TiSn$_{3}$O$_{8}$ (Immm, orthorhombic) (element: Ti) was studied in PBEsol, harmonic, where its single-axis r.m.s. vibration amplitude of titanium at 298 K calculated with the PBEsol functional equals 0.067 Å.